First-principles data

Within transition-state theory on HSE06-D3(BJ)//r2SCAN+rVV10, the reaction SiH2Cl2(g) → SiH2Cl* + Cl* (dissociative adsorption; the two halves go to the two atoms of one dimer) at whichever two nearby dimer atoms give the lowest path (bare Si and bare Si) on biaxially strained (−3.0%) clean Si(001)-(2×1) (A = 2.22 nm² per surface cell) (remark: r2SCAN+rVV10 missed its lab check on barriers) is found to have a base-10 logarithm of the rate constant (s⁻¹) at 800 °C, with the adsorbed state as the initial state of 11.3 and a base-10 logarithm of the rate constant (s⁻¹) at 1000 °C, with the adsorbed state as the initial state of 11.4.
Within transition-state theory on r2SCAN+rVV10, the reaction H* + H* → H2(g) (recombinative desorption) at the two atoms of the upper terrace's last dimer (Ge-H and Ge-H) on otherwise uncovered (2×1) Si(001) with SB steps in the rebonded configuration (A = 4.73 nm² per surface cell) (remark: this method missed its lab check on barriers; the steps were kept buckled, though a level form with spins is lower in some methods) is found to have a log10 of k in 1/s for the activated step at a temperature of 400 °C of 0.2, a log10 of k in 1/s for the activated step at a temperature of 600 °C of 3.4, a log10 of k in 1/s for the activated step at a temperature of 800 °C of 5.4 and a log10 of k in 1/s for the activated step at a temperature of 1000 °C of 6.8.
Within transition-state theory on HSE06-D3(BJ)//r2SCAN+rVV10, the etch step (*O)3SiCl + HF(g) + NH3(g) → (*O)3SiF + HCl(g) + NH3(g) (HF replacing Cl, with NH3 as the proton's relay) on Cl-terminated α-cristobalite SiO2(101) (4.9 Cl nm⁻²) (simulation cell of 1.63 nm²) (remark: r2SCAN+rVV10 missed its lab check on barriers; the products lie above the transition state) is found to have a log10 of the forward rate constant (s⁻¹) at 25 °C, starting from the adsorbed reactant of 4.9, a log10 of the forward rate constant (s⁻¹) at 250 °C, starting from the adsorbed reactant of 7.4 and a log10 of the forward rate constant (s⁻¹) at 600 °C, starting from the adsorbed reactant of 8.6.